Computed values

HSE06 gives Mn$_{4}$Fe (space group I4/m, #87) (remark: not the ground state; doubtful) an atomic volume of 10.2 Å3/atom.

HSE06 gives LiNbO3-type ZnTiO3 (space group R3c) (+3% biaxial strain in the (0001) plane, other dimensions held) a calculated band gap E$_{g}$ of 4.56 eV. When unstrained ZnTiO3 (R-3) is measured, the band gap is 3.1 eV.